DFT results

clean m-ZrO2(-111), Cl atom (bonded to Ti) of intact adsorbed TiCl4, adsorbate coverage of 0.75 per nm² / r2SCAN+rVV10 / d(Cl–Ti) 2.19 angstrom / z coordinate relative to the highest non-hydrogen atom of the slab without adsorbate 3.3 angstrom
clean W(110), Cl atom (in ClTi; bonded to Ti, and to W of the surface) of the adsorbed product of the step TiCl2* → TiCl* + Cl* (earlier: TiCl4 dissociates at its bond to Cl, then the fragment gives Cl to the face), adsorbate coverage of 0.88 per nm² / r2SCAN+rVV10 (remark: the product may have lower forms) / d(Cl–Ti) 2.32 angstrom / bond length between adsorbate Cl and surface W 2.59 angstrom / z coordinate relative to the highest non-hydrogen atom of the slab without adsorbate 2.7 angstrom